Simulation summary

We ran rVV10 on C₈H₁₈N₂O₄ (C2/m, monoclinic) (under an applied pressure of 4.5 GPa) and found that its min. optical phonon freq. at Γ (imag. as negative) is -93.32 cm⁻¹.

When Cd₂Zn₂Se₃Te (C2, monoclinic) is calculated with PET-MAD-S 1.6 (machine-learned potential), the min. optical phonon freq. at Γ (imag. as negative) is 50.47 cm⁻¹.

When Zn2Hg2SSe2Te (Amm2) is calculated with Stillinger-Weber (force field), the min. optical phonon freq. at Γ (imag. as negative) is 52.02 cm⁻¹.

When PtPd₃Ge₄ (Pm, monoclinic) is calculated with PET-MAD-S 1.6 (machine-learned potential), the min. optical phonon freq. at Γ (imag. as negative) is 71.87 cm⁻¹.

When Au₂ZnSiSe₂Te₂ (C2, monoclinic) is calculated with GGA-PBEsol, the min. optical phonon freq. at Γ (imag. as negative) is 33.03 cm⁻¹.

We ran SevenNet-0 (machine-learned potential) on NaSeO₂F (P2₁/m, monoclinic) and found that its min. optical phonon freq. at Γ (imag. as negative) is 26.36 cm⁻¹.

We ran PET-OMat-S (machine-learned potential) on TiSi₂C₃ (Cmc2₁, orthorhombic) and found that its min. optical phonon freq. at Γ (imag. as negative) is 116.7 cm⁻¹.

We ran r²SCAN on Y₃FeGa₅ (P6̄2m, hexagonal) (remark: doubtful) and found that its min. optical phonon freq. at Γ (imag. as negative) is -361.6 cm⁻¹.

We ran GGA-PBEsol on UPt (Cmcm, orthorhombic) (+3.6% equibiaxial strain in (001), other strain components zero) (remark: doubtful: a label or description may not fit the structure that was computed) and found that its min. optical phonon freq. at Γ (imag. as negative) is 34.84 cm⁻¹.

We ran r²SCAN on Sc5Au3 (P4/mmm) and found that its min. optical phonon freq. at Γ (imag. as negative) is 45.86 cm⁻¹.

When La2Hf2O7 (P21) is calculated with r²SCAN, the min. optical phonon freq. at Γ (imag. as negative) is 39.54 cm⁻¹, the orientationally averaged electronic relative permittivity εr,∞ is 4.325 and the directionally averaged long-wavelength refractive index is 2.080.

When BaSr₂Hg₄ (Immm, orthorhombic) is calculated with GGA-PBEsol, the min. optical phonon freq. at Γ (imag. as negative) is 30.48 cm⁻¹.

When CdO (Fm3̄m, cubic) (+2.25% axial strain in the [001] direction) is calculated with PET-OMAD-S (machine-learned potential), the min. optical phonon freq. at Γ (imag. as negative) is 201.2 cm⁻¹.

When V2Ru (P-3m1) is calculated with HSE, the min. optical phonon freq. at Γ (imag. as negative) is 212.5 cm⁻¹.

We ran PET-OMat-S (machine-learned potential) on TiNbCo5Pt (Pmm2) and found that its min. optical phonon freq. at Γ (imag. as negative) is 121.8 cm⁻¹.

When KNbS2 (P-6m2) is calculated with PET-OMat-S (machine-learned potential), the min. optical phonon freq. at Γ (imag. as negative) is 110.1 cm⁻¹.

When Ca2Co2O5 (P4/mmm) is calculated with MACE-MPA-0 (machine-learned potential) (remark: not the ground state), the min. optical phonon freq. at Γ (imag. as negative) is -103.2 cm⁻¹.

When HgCd₅S₂Te₄ (P3m1, trigonal) is calculated with GGA-PBEsol, the min. optical phonon freq. at Γ (imag. as negative) is 18.30 cm⁻¹.

When Fe₅Ga (Cmmm, orthorhombic) is calculated with MACE-MPA-0 (machine-learned potential), the min. optical phonon freq. at Γ (imag. as negative) is 108.6 cm⁻¹.

When YTa₇O₁₉ (P6̄c2, hexagonal) (+1.5% equibiaxial strain in (0001), other strain components zero) is calculated with GGA-PBEsol, the min. optical phonon freq. at Γ (imag. as negative) is 40.47 cm⁻¹, the orientationally averaged electronic relative permittivity εr,∞ is 5.579, the directionally averaged long-wavelength refractive index is 2.362 and the signed birefringence (nε − nω) is 0.055.

When In₄Ga₃As₆Sb (R3m, rhombohedral) is calculated with SevenNet-l3i5 (machine-learned potential), the min. optical phonon freq. at Γ (imag. as negative) is 24.55 cm⁻¹.

We ran SevenNet-0 (machine-learned potential) on Sc₂Ti₂BiSb (I4mm, tetragonal) and found that its min. optical phonon freq. at Γ (imag. as negative) is 58.18 cm⁻¹.

We ran GGA-PBEsol on YAuPb (P6₃/mmc, hexagonal) and found that its min. optical phonon freq. at Γ (imag. as negative) is -83.17 cm⁻¹.

We ran HSE on Sc2Bi2TeSe (P4mm) and found that its min. optical phonon freq. at Γ (imag. as negative) is -67.92 cm⁻¹.